compound	space group	theory	screening wave vector [Å⁻¹]
WMoSe4	Pmma	a fit to the RPA's screening (on r²SCAN's bands)	1.34